Calculated properties

ωB97X-D3(BJ) gives an intermediate of the gas-phase protolysis W(NH2)3Cl2 + NH3 → W(NH2)4Cl + HCl (doublet, whose only reacting bonds are the old H-N and the new W-N, off the path) a W-Cl distance (bond that the reaction breaks) of 3.70 Å, a W-Cl Mayer bond order (bond that the reaction breaks) of 0.14, a H-N distance (bond that the reaction breaks) of 1.05 Å, a H-N Mayer bond order (bond that the reaction breaks) of 0.88, a W-N distance (bond that the reaction forms) of 2.26 Å and a W-N Mayer bond order (bond that the reaction forms) of 0.49.

ωB97X-D3(BJ) predicts that the gas-phase protolysis W(CH3O)3Cl2 + CH3OH → W(CH3O)4Cl + HCl has a W-Cl distance (reacting bond in the first reactant) of 2.34 Å, a W-Cl Mayer bond order (reacting bond in the first reactant) of 0.95, a Hirshfeld charge on the W in the first reactant of 0.70 e, a H-O distance (reacting bond in the second reactant) of 0.96 Å and a H-O Mayer bond order (reacting bond in the second reactant) of 0.98.

ωB97X-D3(BJ) gives the pre-reaction complex of the gas-phase protolysis WO₂(NH₂)Cl + NH₃ → WO₂(NH₂)₂ + HCl (multiplicity: singlet) a W-Cl distance (bond that the reaction breaks) of 2.36 Å, a W-Cl Mayer bond order (bond that the reaction breaks) of 0.91, a H-N distance (bond that the reaction breaks) of 1.02 Å, a H-N Mayer bond order (bond that the reaction breaks) of 0.97, a W-N distance (bond that the reaction forms) of 2.33 Å and a W-N Mayer bond order (bond that the reaction forms) of 0.39.